Calculated properties

DD-r2SCAN run on wurtzite AlN (P63mc), Hf on Al's site next to Hf on Al's site, in its lowest form at each charge (remark: not checked against measurements) finished: lowest principal value of the force dipole tensor at defect charge q = +1, Fermi level at the top of the valence band (positive when it dilates the crystal) = 21.1 eV, median eigenvalue of P_ij for q = +1 and E_F = E_v (positive = lattice expansion) = 24.1 eV, elastic dipole tensor, max. principal value (q = +1, E_F at VBM, > 0 for expansion) = 25.6 eV
DD-r2SCAN run on m-HfO₂, S(O)–Y(Hf) pair, in its lowest form at each charge (remark: not checked against measurements) finished: lowest principal value of the force dipole tensor at defect charge q = +3, Fermi level at the top of the valence band (positive when it dilates the crystal) = 16.3 eV, median eigenvalue of P_ij for q = +3 and E_F = E_v (positive = lattice expansion) = 21.8 eV, elastic dipole tensor, max. principal value (q = +3, E_F at VBM, > 0 for expansion) = 31.6 eV
DFT (r2SCAN) run on sinoite (Si₂N₂O), N(O)–O(N) pair, in its lowest form at each charge (remark: not checked against measurements) finished: lowest principal value of the force dipole tensor at defect charge q = -2, Fermi level at the top of the valence band (positive when it dilates the crystal) = -3.5 eV, median eigenvalue of P_ij for q = -2 and E_F = E_v (positive = lattice expansion) = 1.7 eV, elastic dipole tensor, max. principal value (q = -2, E_F at VBM, > 0 for expansion) = 10.1 eV
DFT (r2SCAN) run on diamond cubic Si (Fd-3m), C on Si's site next to Te on Si's site, in its lowest form at each charge finished: lowest eigenvalue of the elastic dipole tensor in charge state 0 (positive for lattice expansion) = -10.7 eV, intermediate principal elastic dipole component, charge 0 (sign convention: positive = expansive) = -10.7 eV, maximum eigenvalue of the elastic dipole tensor P_ij for q = 0 (positive = expansive) = 8.5 eV
hybrid DFT (HSE06) run on zircon-type HfSiO₄, P(Si)–Y(Hf) pair, in its lowest form at each charge (remark: the supercell may bias an open shell's anisotropy; not checked against measurements) finished: lowest principal value of the force dipole tensor at defect charge q = +1, Fermi level at the top of the valence band (positive when it dilates the crystal) = 6.1 eV, median eigenvalue of P_ij for q = +1 and E_F = E_v (positive = lattice expansion) = 11.1 eV, elastic dipole tensor, max. principal value (q = +1, E_F at VBM, > 0 for expansion) = 14.9 eV
DFT (r2SCAN) run on cubic diamond (C), S(C)–v(C) pair, in the lowest form on its migration path (remark: this method missed its lab check) finished: lowest eigenvalue of the elastic dipole tensor in charge state 0 (positive for lattice expansion) = -28.1 eV, intermediate principal elastic dipole component, charge 0 (sign convention: positive = expansive) = 19.9 eV, maximum eigenvalue of the elastic dipole tensor P_ij for q = 0 (positive = expansive) = 19.9 eV
DFT (r2SCAN) run on C-type Sc₂O₃, Zr(Sc)–v(Sc) pair, in the lowest form on its migration path (remark: a rival form or path lies close; not checked against measurements) finished: lowest principal value of the force dipole tensor at defect charge q = -2, Fermi level at the top of the valence band (positive when it dilates the crystal) = 6.8 eV, median eigenvalue of P_ij for q = -2 and E_F = E_v (positive = lattice expansion) = 7.9 eV, elastic dipole tensor, max. principal value (q = -2, E_F at VBM, > 0 for expansion) = 15.3 eV
DD-r2SCAN run on wurtzite GaN (P63mc), Cd on Ga's site next to P on N's site, in its lowest form at each charge (remark: the pair may not be bound; not checked against measurements) finished: lowest principal value of the force dipole tensor at defect charge q = -1, Fermi level at the top of the valence band (positive when it dilates the crystal) = 28.0 eV, median eigenvalue of P_ij for q = -1 and E_F = E_v (positive = lattice expansion) = 29.4 eV, elastic dipole tensor, max. principal value (q = -1, E_F at VBM, > 0 for expansion) = 29.4 eV
hybrid DFT (HSE06) run on BN (F-43m), Be on B's site next to interstitial H, in its lowest form at each charge (remark: not checked against measurements) finished: lowest eigenvalue of the elastic dipole tensor in charge state 0 (positive for lattice expansion) = 7.7 eV, intermediate principal elastic dipole component, charge 0 (sign convention: positive = expansive) = 13.1 eV, maximum eigenvalue of the elastic dipole tensor P_ij for q = 0 (positive = expansive) = 17.6 eV
DD-r2SCAN run on quartz (SiO₂) (P3₂21), P(Si)–S(O) pair, in its lowest form at each charge (remark: the pair may not be bound; the supercell may bias an open shell's anisotropy; not checked against measurements) finished: lowest principal value of the force dipole tensor at defect charge q = +2, Fermi level at the top of the valence band (positive when it dilates the crystal) = -3.5 eV, median eigenvalue of P_ij for q = +2 and E_F = E_v (positive = lattice expansion) = -1.6 eV, elastic dipole tensor, max. principal value (q = +2, E_F at VBM, > 0 for expansion) = 5.0 eV
DFT (r2SCAN) run on 4H-SiC (P6₃mc), Mg(Si)–Ti(Si) pair, in its lowest form at each charge (remark: the spin is unsure; not checked against measurements) finished: lowest eigenvalue of the elastic dipole tensor in charge state 0 (positive for lattice expansion) = 15.2 eV, intermediate principal elastic dipole component, charge 0 (sign convention: positive = expansive) = 17.8 eV, maximum eigenvalue of the elastic dipole tensor P_ij for q = 0 (positive = expansive) = 21.2 eV
DD-r2SCAN run on β-Ga₂O₃ (C2/m), Ca(Ga)–Fe(Ga) pair, in its lowest form at each charge (remark: the supercell may bias an open shell's anisotropy; not checked against measurements) finished: lowest eigenvalue of the elastic dipole tensor in charge state 0 (positive for lattice expansion) = 10.0 eV, intermediate principal elastic dipole component, charge 0 (sign convention: positive = expansive) = 14.9 eV, maximum eigenvalue of the elastic dipole tensor P_ij for q = 0 (positive = expansive) = 15.5 eV